Si(111), with one OH on each top Si atom, reaction O-H* + InMe3 → O-InMe2* + CH4 (first ligand exchange), 1.15 nm² cell by RPBE//r2SCAN+rVV10 (remark: not checked against measurements) → reactant adsorption energy (negative if bound) 0.14 eV, reaction energy from separated reactants to separated products -0.85 eV, energy of the adsorbed products relative to the separated reactants, prior to desorption -0.78 eV, gaseous product desorption energy -0.08 eV
SiH₂I₂ on the CH₃-modified TaSi₂(101̄2) slab (silicon termination, initial CH₃ surface density 7.9 per nm²), lateral cell area: 1.53 nm² by rev-vdW-DF2 (remark: this method missed its lab check on clean surfaces; the surface itself rearranges; an adsorbed state may be short-lived; it may split as it lands; the layer has a lower arrangement that the search missed) → surface binding energy of the adsorbate, Eb (negative if bound) -0.45 eV
wurtzite aluminum nitride (P6₃mc), (Li_Al–Zn_Al) defect complex, most favourable atomic arrangement for each defect charge by HSE06 (remark: the pair may not be bound; not checked against measurements) → formation energy change ΔE_form at the VBM for defect charge -2 and a -1.5% hydrostatic change in cell volume 156 meV, formation energy change ΔE_form at the VBM for defect charge -2 and a +1.5% hydrostatic change in cell volume -165 meV, ΔE_form (-2% biaxial strain, (001) plane, q = -2, EF at VBM) 746 meV, ΔE_form (+2% biaxial strain, (001) plane, q = -2, EF at VBM) -831 meV, formation enthalpy change of the defect in charge state -2 with uniaxial loading along [100] to -1% strain, preferred orientation, Fermi energy at the valence-band edge 143 meV, formation enthalpy change of the defect in charge state -2 with uniaxial loading along [100] to +1% strain, preferred orientation, Fermi energy at the valence-band edge -152 meV
NH₃ on Me-amd-precovered Ru(0001) (1.9 Me-amd/nm²), 1.59 nm² cell, Me-amd: N,N'-dimethylacetamidinate by RPBE//rev-vdW-DF2 (remark: the same calculation in rev-vdW-DF2 missed its lab check on clean surfaces) → surface binding energy of the adsorbate, Eb (negative if bound) -0.27 eV
RuTi (Pm-3m), Mg on Ti's site by r²SCAN (remark: not checked against measurements; may not be converged with the cell's size) → solution energy of Mg relative to bulk Mg and bulk Ti 1.06 eV
a-InGaZnO (In:Ga:Zn = 1:2:1), O atom (bonded to 2 In and 2 Ga; 3.54 Å from the defect) at an O vacancy holding two H (charge +2; as one H on metal and a hydroxyl; the missing O was bonded to 2 In, 1 Ga and 1 Zn; nearest metals Zn at 2.0 Å, In at 2.2 Å, In at 2.3 Å, Ga at 2.5 Å and In at 3.4 Å) by HSE06 on r2SCAN geometries (remark: such values missed their lab check; a learned potential made the glass) → ¹⁷O NMR quadrupolar coupling parameter C_Q 2.32 MHz
amorphous ternary oxide containing indium and gallium in a mole ratio of 1 to 2, O atom (bonded to 3 Ga; 2.63 Å from the defect) at interstitial H (charge -1; as a hydroxyl; nearest metals Ga at 2.4 Å, Ga at 2.4 Å, Ga at 2.5 Å, In at 2.6 Å and Ga at 3.1 Å) by r²SCAN (remark: not checked against measurements; a learned potential made the glass; metals trap two of the electrons, and in HSE06 such forms are almost never as stable as charge +1; includes a lasting rearrangement of the glass; without the cell's charged background, about 0.2 eV higher per unit of positive charge; with the core hole its sign may differ) → initial-state chemical shift of the O 1s binding energy from its mean in the defect-free film 0.17 eV, defect-induced initial-state shift in the O 1s binding energy of the same atom -0.40 eV
shorted FeCAP made of (111)-oriented Pca21 HfO₂ and Ru(0001) electrodes, 6 cation planes thick, hcp Ru strained to fit the film, abrupt single-domain model, polarization counted from cubic fluorite, polarized from bottom to top, with one O vacancy just above cation plane 4 from the bottom (by its place in the cubic fluorite), on a site that is threefold in the bulk, one per 45 Å², neutral cell, planes counted from the interface that the polarization points away from by r2SCAN+rVV10 (remark: not checked against measurements; the defect may be spread over several sites) → average cation Bader charge in cation layer 1 2.54 e, average cation Bader charge in cation layer 2 2.65 e, average cation Bader charge in cation layer 3 2.67 e, average cation Bader charge in cation layer 4 2.65 e, average cation Bader charge in cation layer 5 2.65 e, average cation Bader charge in cation layer 6 2.46 e